{"compound": "pristine Cu(100)", "system": "Cl atom (bonded to 4 Cu of the surface; one of 2 alike) of reacted Cl2 (split into 2 × Cl (on Cu)), adsorption density 0.99 nm⁻²", "method": "r²SCAN+rVV10", "remark": "other products may be lower", "distance from Cl to the nearest surface Cu atom [Å]": 2.45, "maximum Cl–Cu bond distance to the substrate [Å]": 2.46, "height h above the top non-H atom of the adsorbate-free slab [Å]": 1.7}